Formula  Space group  Method  Enthalpy of formation [eV/atom]
Ca2SnO4  Pbam  r2SCAN+rVV10  -2.80
BiScO4  I41md  r2SCAN+rVV10  -2.18
Ir$_2$Pd  No. 71  r²SCAN  0.12
PdCd3  I4/mmm  r²SCAN  -0.26